First-principles data

According to RPBE//rev-vdW-DF2, Al(CH3)2Cl_ads → Al(CH3)Cl_ads + CH3_ads on CuAl2(001) (θ phase, Al termination, 6.8 preadsorbed I/nm²) (periodic surface cell of 1.46 square nanometres) (remark: the saddle has no imaginary mode on a rigid slab; the surface itself rearranges; the layer rearranges into a higher form than its reference, and a lower one may exist) has an E_TS − E_IS, with the adsorbed reactant as initial state of 2.30 eV and a transition-state level on the energy profile, with the gas-phase reactant as zero of 2.38 eV.
According to rev-vdW-DF2, CH3NH2* dissociation to CH2NH2* + H* on the (110) face of Al-terminated D0₂₃ (ZrAl3-type) ZrAl3 (remark: this method missed its lab check) has an E_TS − E_IS, with the adsorbed reactant as initial state of 1.54 eV and a transition-state level on the energy profile, with the gas-phase reactant as zero of 0.40 eV.
At the RPBE//rev-vdW-DF2 level, the elementary reaction cyclo[CH(SiH3)CHCHCHCH]_ads → cyclo[CH(SiH2)CHCHCHCH]_ads + H_ads over Si-terminated ZrSi2(021) (axis setting c < a < b) (remark: the barrier may be too low, as DFT didn't follow the whole path) shows an E_TS − E_IS, with the adsorbed reactant as initial state of 0.69 eV and a transition-state level on the energy profile, with the gas-phase reactant as zero of 0.68 eV.
At the r2SCAN+rVV10//rev-vdW-DF2 level, BH3* dissociation into BH2* + H* on the Rh(111) surface at an acac coverage of 1.9 nm⁻² (1.57 nm² cell, acac: acetylacetonate) (remark: the same calculation in rev-vdW-DF2 missed its lab check on clean surfaces' barriers; the slab's lower magnetic state isn't used) shows an E_TS − E_IS, with the adsorbed reactant as initial state of 0.06 eV and an activation barrier for the back reaction starting from separately adsorbed products of 0.18 eV.
At the RPBE//rev-vdW-DF2 level, the elementary step *Al(CH3CH(CH2)CH3)Cl → *Al(CH3CH(CH2)CH3) + *Cl on the Al termination of NiAl(100) shows an E_TS − E_IS, with the adsorbed reactant as initial state of 0.07 eV.
At the RPBE//rev-vdW-DF2 level, the reaction Ti(CH3CH(CH3)O)4* → Ti(CH3CH(CH3)O)3(CH3C(CH3)O)* + H* on Si-terminated C54-TiSi2(111) precovered with 17.6 Ti per nm² (periodic surface cell of 1.82 square nanometres) (remark: an adsorbed state may be short-lived; the surface itself rearranges; only an estimate, as no saddle converged) shows an E_TS − E_IS, with the adsorbed reactant as initial state of 0.51 eV.
At the r2SCAN+rVV10//rev-vdW-DF2 level, the formation of Si(CH3)(OC(CH3)(CHC(CH3)(O)))* and CH3* from Si(CH3)2(OC(CH3)(CHC(CH3)(O)))* on the Cu(111) slab (remark: the same calculation in rev-vdW-DF2 missed its lab check) shows an E_TS − E_IS, with the adsorbed reactant as initial state of 1.17 eV.
According to RPBE//rev-vdW-DF2, the reaction CN* → C* + N* on Al/Cu-terminated η2-CuAl(001) (axes b < c < a) has an E_TS − E_IS, with the adsorbed reactant as initial state of 3.01 eV.
At the RPBE//rev-vdW-DF2 level, the reaction Ir(hfac)(CO)2* → Ir(hfac)(CO)* + CO* on Ir(211) precovered with 7.7 CO per nm² (1.82 nm² cell, hfac: hexafluoroacetylacetonate) (remark: it may split as it lands; the reactant is unbound in this method, so this means little) shows an E_TS − E_IS, with the adsorbed reactant as initial state of 0.25 eV.
At the RPBE//rev-vdW-DF2 level, the reaction TiBr* → Ti* + Br* on Al-terminated Al3Ti(110) precovered with 5.7 Al(CH3) per nm² (1.4 nm² cell) (remark: the layer rearranges into a lower form than its reference; the layer has a lower arrangement that the search missed; the barrier may be too high, as the path starts above the reactants' lowest state; the saddle has no imaginary mode on a rigid slab; counts from the reactant's rearranged layer; the top may be too high, as its layer is in a higher form than the reactant's; the search may have missed a lower arrangement of the layer) shows an E_TS − E_IS, with the adsorbed reactant as initial state of 1.68 eV.
At the rev-vdW-DF2 level, the reaction N2* → 2 N* on Mo(321) precovered with 12.6 NH per nm² (1.11 nm² cell) (remark: this method missed its lab check on clean surfaces' barriers; the barrier may be too high, as the path starts above the reactants' lowest state; the layer rearranges into a higher form than its reference, and a lower one may exist) shows an E_TS − E_IS, with the adsorbed reactant as initial state of 0.89 eV, an activation barrier for the back reaction starting from separately adsorbed products of 2.81 eV and a ΔE_a,app (covered − clean), with gas-phase reference states of 1.89 eV.
According to optB88-vdW//rev-vdW-DF2, the reaction Ru(CH2CHCHCH2)(PhEt)* → Ru(CH2CHCCH2)(PhEt)* + H* on Ru(10-15) precovered with 1.2 PhEt per nm² (1.69 nm² cell, PhEt: ethylbenzene) (remark: the same calculation in rev-vdW-DF2 missed its lab check on clean surfaces' barriers; an adsorbate's ring lies on the surface, and has nearly left its metal) has an E_TS − E_IS, with the adsorbed reactant as initial state of 0.77 eV.
According to RPBE//rev-vdW-DF2, the reaction HfCp(NH)Cl* → Hf(NH)Cl* + (Cp)* on Hf/N-terminated HfN(100) (remark: the barrier may be too low, as DFT didn't follow the whole path; a much lower path may exist; DFT didn't follow the whole path) has an E_TS − E_IS, with the adsorbed reactant as initial state of 1.56 eV.
At the optB88-vdW//rev-vdW-DF2 level, Si3H8* → SiH3SiHSiH3* + H* on tetragonal MoSi2(112), Si-terminated, 2.4 (CH3)3CN nm⁻² precoverage (periodic surface cell of 1.65 square nanometres) (remark: the same calculation in rev-vdW-DF2 missed its lab check on clean surfaces' barriers; the barrier may be too low, as DFT didn't follow the whole path) shows an E_TS − E_IS, with the adsorbed reactant as initial state of 0.81 eV and a transition-state level on the energy profile, with the gas-phase reactant as zero of 0.25 eV.
At the rev-vdW-DF2 level, Si3H8* dissociating to SiH3SiH2SiH2* + H* on Co/Si-terminated CoSi(100) at 0.6 iPr-dad/nm² (1.56 nm² cell, iPr-dad: 1,4-diisopropyl-1,4-diazabutadiene) (remark: this method missed its lab check on clean surfaces' barriers; an adsorbate has partly split; an adsorbed state may be short-lived; it may split as it lands) shows an E_TS − E_IS, with the adsorbed reactant as initial state of 0.37 eV.
According to optB88-vdW//rev-vdW-DF2, the reaction AlH(CH3)2* → AlH(CH3)* + CH3* on Al-terminated RuAl(100) precovered with 2.5 (EtCp) per nm² (periodic surface cell of 1.61 square nanometres) (remark: the same calculation in rev-vdW-DF2 missed its lab check on clean surfaces' barriers; the layer rearranges into a higher form than its reference, and a lower one may exist; the barrier may be too high, as the path starts above the reactants' lowest state; the search may have missed a lower arrangement of the layer; the barrier may be too low, as DFT didn't follow the whole path) has an E_TS − E_IS, with the adsorbed reactant as initial state of 1.49 eV and an activation barrier for the back reaction starting from separately adsorbed products of 1.28 eV.